Simulation summary

SCAN predicts that PdLiP (F-43m, cubic) has a ΔHf of -0.54 eV/atom. PBEsol gives ZnIr2Mo (P4/mmm, tetragonal) a ΔHf of -0.30 eV/atom. MACE-MPA-0 (machine-learned potential) gives Ag6N2O6SeS (R3, rhombohedral) a ΔHf of -0.31 eV/atom. HSE06 predicts that SnVO4 (I4_1md, tetragonal) has a ΔHf of -2.09 eV/atom.